Crystal & Symmetry & Case & Functional & Remark & Result \\
\hline
Al7 B1 N8 & #8 & Ag in an interstitial position, ordered alloy & r2SCAN & the spin is unsure; a lower state may be missing; this charge state isn't settled & local magnetic moment on the Ag atom in charge state +4, within its PAW sphere 0.03 μB; local magnetic moment on the Ag atom in charge state +2, within its PAW sphere 0.22 μB; local magnetic moment on the Ag atom in charge state 0, within its PAW sphere 0.03 μB \\
reaction HCOOH* → HCO* + OH* on Ru(10-15) precovered with 1.2 dmbd per nm² & - & 1.69 nm² cell, dmbd: 2,3-dimethylbutadiene & harmonic transition-state theory on r2SCAN+rVV10//rev-vdW-DF2 & the same calculation in rev-vdW-DF2 missed its lab check on clean surfaces' barriers; any barrier to entering the layer is left out & log10 of the reactive sticking coefficient at 300 °C, neglecting site blocking by the layer 0.0 \\
hydroxylated (001)-oriented monoclinic ZrO$_2$ with 7.5 bridging OH nm⁻², plus 7.5 adsorbed HF nm⁻² & - & reaction HF(g) → HF(surface, split or whole), 1.07 nm² supercell & r2SCAN+rVV10 & not checked against measurements; a rebuilt layer, which a real surface needn't reach & mean reaction energy between zero coverage and this coverage -1.52 eV; avg. reaction energy, initial coverage 5.6 nm⁻², final coverage as stated -1.39 eV \\
low-density amorphous InGaZnO$_4$ (5.53 g/cm³) & - & In atom (with a share of the trapped electrons; neighbours O at 2.12, 2.14, 2.15 and 2.22 Å; nearest metal In at 2.81 Å; 2.49 Å from the defect) at an O vacancy holding one H (charge -1; as H on metal; the missing O was bonded to 3 In and 1 Zn; nearest metals Zn at 2.1 Å, In at 2.3 Å, In at 2.5 Å, In at 2.5 Å and In at 2.8 Å) & LAK ΔSCF on r2SCAN geometries & not checked against measurements; a learned potential made the glass; it may ionize in a larger cell; metals trap two of the electrons, and in HSE06 such forms are almost never as stable as charge +1; without the cell's charged background, about 0.2 eV higher per unit of positive charge & E$_B$(In 3d) − ⟨E$_B$(In 3d, defect-free film)⟩ -0.42 eV \\
HfO$_2$ (Pca2₁) & - & on a (101) polar-phase template at +3% epitaxial strain, each phase in its own minimum-energy orientation & PBEsol & not checked against measurements & energy relative to the polar o-phase (Pca2_1) film 0.0 meV per formula unit \\
amorphous In-Ga oxide (In:Ga = 1:2) & - & O atom (neighbours Ga at 1.84 Å (which has 4 O), Ga at 2.17 Å (5 O), In at 2.19 Å (7 O), In at 2.34 Å (5 O)), defect-free, quenched sample 4, rearranged to a lower form, 1 eV broadening, energy scale calibrated to ZnO's measured peak & LAK with a full core hole on r2SCAN geometries & such values missed their lab check; a learned potential made the glass & E$_{onset}$ (O K-edge, σ = 0.25 Mb) 532.23 eV; O K-edge XAS intensity-weighted average energy (IWAE, 528–548 eV) 538.43 eV; O K-edge XAS peak position (1st of 2 peaks) 534.0 eV; O K-edge NEXAFS peak energy (2nd peak out of 2) 538.1 eV \\
F-covered α-quartz SiO$_2$(0001) (9.7 F nm⁻²) with 0.7 HF nm⁻² adsorbed & - & reaction HF(g) → HF(surface, split or whole), 1.44 nm² supercell & r2SCAN+rVV10 & not checked against measurements; a rebuilt layer, which a real surface needn't reach & mean reaction energy between zero coverage and this coverage -0.51 eV \\
lone Fe ad-atom on W(211) & - & - & RPBE & the same calculation in r2SCAN+rVV10 missed its lab check on barriers & E$_d$ (hopping, easiest direction) 0.511 eV; hopping barrier in the direction with the second-lowest diffusion barrier 1.415 eV; activation barrier for atomic exchange between the adatom and the surface layer 1.856 eV \\
GaAs(110) with 1 ML OH atop surface Ga and 1 ML H atop surface As (one per site) & - & band of the antisymmetric Mo-O stretch of O bonded to Mo (one mode per cell) at the reacting site after the step O-H* + MoO2Cl2 → O-MoO2Cl* + HCl, 1.4 nm² surface cell & rev-vdW-DF2 & the product may have lower forms & mean bond distance of the stretching bonds 1.716 angstrom \\
non-crystalline In-Ga oxide of metal composition In:Ga = 1:1 & - & O atom (bonded to 3 In and 1 Ga; 3.33 Å from the defect) at an O vacancy holding two H (charge +2; as one H on metal and a hydroxyl; the missing O was bonded to 3 In and 1 Ga; nearest metals In at 2.0 Å, In at 2.2 Å, Ga at 2.4 Å, In at 2.8 Å and In at 3.8 Å) & r2SCAN & not checked against measurements; a learned potential made the glass; without the cell's charged background, about 0.2 eV higher per unit of positive charge; with the core hole its sign may differ & initial-state ΔBE(O 1s) vs. the O mean in the defect-free film 0.34 eV; initial-state O 1s core-level shift (CLS) from the same atom's binding energy in the pristine structure -0.01 eV \\
surface reaction WOCl$_4$* → WOCl$_3$* + Cl* on silicon-terminated tetragonal WSi$_2$(112) precovered with 3.2 N(CH$_3$)$_2$/nm² & - & supercell area of 1.24 nm² & harmonic transition-state theory on optB88-vdW//rev-vdW-DF2 & the same calculation in rev-vdW-DF2 missed its lab check on clean surfaces' barriers; the layer rearranges into a higher form than its reference, and a lower one may exist; may be too fast, as any rise to the separated fragments isn't counted & log10 k$_f$(200 °C) in s⁻¹ 1.9; log10 k$_f$(300 °C) in s⁻¹ 3.8; log10 k$_f$(400 °C) in s⁻¹ 5.1 \\
substitutional Cu on the Ta site in amorphous TaB$_2$ & - & averaged over the different sites & r2SCAN & not checked against measurements; a learned potential made the glass; some hops differ from the host atom's; only 2 sites gave a value; sites were chosen for an easy hop of the host's atom & binding energy to a neighboring Ta vacancy (positive = attractive) -0.05 eV \\
alpha-germanium & - & Ti in an interstitial position, at the measured lattice, charge +1, spin 3/2, about Td symmetry, nucleus: Ti with 10 Ge at 2.57 to 2.88 Å, part of the defect and with the most spin & r2SCAN on HSE06 geometries & transition-metal guests' couplings missed their lab check; much of the isotropic part may be the PAW potential's error; the orbital term is left out, and may be large; in a test radical the isotropic part was over 25% off the all-electron value & ⁴⁷Ti isotropic hyperfine coupling constant 0.42 MHz \\
vapor-phase abstraction reaction of Ga(C$_2$H$_5$)$_3$ with bromine atoms producing Ga(CH$_3$CH)(C$_2$H$_5$)$_2$ and HBr & - & - & transition-state theory with Eckart tunneling on PBE0-D3(BJ)//ωB97X-D3(BJ) & a lower saddle may exist; the pair may be trapped as a complex & log10(k$_∞$/cm³ molecule⁻¹ s⁻¹) at 100 °C -12.1; log10(k$_∞$/cm³ molecule⁻¹ s⁻¹) at 200 °C -11.8; log10(k$_∞$/cm³ molecule⁻¹ s⁻¹) at 300 °C -11.6; log10(k$_∞$/cm³ molecule⁻¹ s⁻¹) at 400 °C -11.4 \\
H$_2$O$_2$/F⁻ oxidation of the Ge-Ge bond in Ge(GeH$_3$)$_3$-GeH$_3$, a cluster model of germanium, in water & - & +3 explicit H2O, [preassociated etchant] = 1 M, one-step oxidation & PBE0-D3(BJ)/SMD//B3LYP-D4 & this method missed its lab check; the change with temperature is unreliable; ωB97M-V's barriers for Ge and SiGe are far above those from measured etch rates & decadic logarithm of the Eyring–Polanyi rate per bond in s⁻¹ at 80 °C with the pre-formed etchant complex at 1 mol dm⁻³ -10.9 \\
the reactant complex of the gas-phase ligand exchange NbBr5 + Al(N(CH3)2)3 → Nb(N(CH3)2)Br4 + Al(N(CH3)2)2Br & - & singlet & PBE0-D3(BJ)//ωB97X-D3(BJ) & not checked against measurements & enthalpy relative to the separated reactants at 298 K -49.5 kJ/mol \\